First-principles data

Within r2SCAN, Pd8Ge2Sb in C2/m is found to have a reflectance at 450 nm of 48 %, a reflectance at 550 nm of 55 %, a reflectance at 633 nm of 56 % and a reflectance at 650 nm of 57 %.